DFT results

B2GP-PLYP-D3(BJ)//ωB97X-D3(BJ) run on gaseous Fe(CO)4(N2), name: tetracarbonyl(dinitrogen)iron (remark: not checked against measurements; spin-contaminated) finished: anion vertical detachment energy (the anion is in loosely held pieces) = 2.46 eV
ωB97M-V//ωB97X-D3(BJ) run on gaseous MnCp(CO)2(CNMe), name: dicarbonyl(cyclopentadienyl)(methyl isocyanide)manganese (remark: not checked against measurements; the ion is at best metastable) finished: anion vertical detachment energy = 0.87 eV
PBE0-D3(BJ)//ωB97X-D3(BJ) run on gaseous Cu(dmae)2, name: bis(2-dimethylaminoethoxo)copper (remark: not checked against measurements; the double hybrid and the other functionals disagree) finished: anion vertical detachment energy (the anion is rearranged) = 2.46 eV
B2GP-PLYP-D3(BJ)//ωB97X-D3(BJ) run on gaseous BCl2(NiPr2), name: dichloro(diisopropylamino)borane (remark: not checked against measurements; the ion is at best metastable) finished: anion vertical detachment energy = 1.41 eV
r²SCAN-D4//ωB97X-D3(BJ) run on gaseous Ru(CO)3(NCMe), name: (acetonitrile)tricarbonylruthenium (remark: not checked against measurements) finished: anion vertical detachment energy (the anion is rearranged) = 2.01 eV